Simulation summary

At the hybrid DFT (HSE06) level, orthorhombic cesium iron fluoride CsFeF4 (Pbcm) (remark: not the ground state; doubtful: it includes the strain energy of another functional's geometry) shows an E_f of -2.79 eV/atom.

At the DFT-PBEsol level, hexagonal titanium zinc indium nitride Ti4ZnInN2 (P-6m2) shows a density of states within about 0.4 eV of the Fermi energy of 0.470 states/eV per atom.

According to v2-sregTM, a (101)-oriented film of Zr6C2N (thickness ≈ 10 Å, indexed as {301} in the underlying tetragonal cell, Ge substituted for the outermost C) has an E_vac − EF of 4.73 eV.

According to DFT-PBEsol, hexagonal manganese rhodium arsenide MnRhAs (P6_3mc) has a lattice constant a of 4.026 Å, a c of 6.303 Å, a calculated density of 8.738 g/cm^3, a nearest-neighbor distance averaged over all atoms of 2.468 Å and a shortest interatomic distance d_min of 2.422 Å.

At the DFT-PBEsol level, Pb_Nb in fergusonite lanthanum niobate (substitution level 1/4) (remark: doubtful: the moment doesn't fit the electron count, so bands are partly filled on this k-mesh) shows a total spin magnetic moment of the cell of 0.858 Bohr magnetons and a largest single-site spin moment (m_max) of 0.144 Bohr magnetons.

At the hybrid DFT (HSE06) level, the (100) surface of Cs2AgCuBr6 (I4/mmm) (11.1 Å film) shows an electron affinity (EA) of 5.73 eV.

According to HISS, the (010) surface plane of monoclinic barium molybdenum oxide Ba3MoO6 (C2/m) (6.0 Å thick film) has an electron affinity (EA) of 1.46 eV.

According to r2SCAN+rVV10, the (100) surface of NbCoP (Pnma) (6.1 Å film) has an E_vac − EF of 4.74 eV.

According to DFT-PBEsol, V_O⁰ (site 1 of 3) in monoclinic gadolinium pyrosilicate (C2/m) (33-atom supercell) has a total spin magnetic moment of the cell of 42 Bohr magnetons and a largest single-site spin moment (m_max) of 6.862 Bohr magnetons.

At the r2SCAN+rVV10+SOC level, Pb_Al (next to 6 Al, 2 Cu and 6 Ni) in orthorhombic intermetallic CoNi3Cu2Al6 (Amm2) (substitution level 1/12) (remark: doubtful: it includes the strain energy of another functional's geometry) shows an energy of substitution of 2.95 eV.

According to hybrid DFT (HSE06), monoclinic Mg2Cd2HgSeTe4 (Cm) has a Debye characteristic temperature from elastic data of 172.4 K.

According to HSE12s, the (010) surface of alpha-PbO2 (Pbcn) (11.9 Å film) has an electron affinity (EA) of 7.43 eV.